First-principles data

compound; space group; functional; result
Au₅Rb₄Fr; P4/mmm, No. 123; r2SCAN meta-GGA; "nearest neighbours (Rb–Au) 3.54 Å; nearest neighbours (Fr–Au) 3.73 Å"
Tl₃Na₂RbCl₆; C2/m, No. 12; r2SCAN+rVV10; "nearest neighbours (Na–Cl) 2.74 Å; nearest neighbours (Tl–Cl) 2.96 Å; nearest neighbours (Rb–Cl) 3.13 Å"
Pu₂BrF₄; R-3m, No. 166; r2SCAN+U; "absorption of a small sphere in water (400 to 700 nm) 1.8 μm²/μm³; absorption of a small sphere in water (700 to 1350 nm) 0.34 μm²/μm³"
Mg5In4Ga2; Pbam; r2SCAN meta-GGA; "electrons per atom (filled shells, Ga 4p) 2.9; band centre from the Fermi level (filled shells, Ga 4p) -3.00 eV"
Lu2Ti2O7; C2/m; r2SCAN meta-GGA; "electron mass (at 28° from a) 3.5 m_e; electron mass (at 28° from the normal to the ab plane) 9.5 m_e; electron mass (along b) 14 m_e"
InRh₂Ca₂; Immm, No. 71; r2SCAN meta-GGA; "states at the Fermi level per eV per atom of its element (Ca 3d) 0.16; states at the Fermi level per eV per atom of its element (Rh 4d) 0.33; states at the Fermi level per eV per atom of its element (In 5s) 0.051; states at the Fermi level per eV per atom of its element (In 5p) 0.29"
Ba2Ac2S5; Cmce; r2SCAN+rVV10; "mean Bader charge (Ba) 1.47 e; mean Bader charge (Ac) 2.04 e; mean Bader charge (S) -1.40 e"
Al₃Tm₂Si₂; C2/m, No. 12; r2SCAN meta-GGA; "interband ε2 (3 eV) 22; interband ε2 (5 eV) 8.9"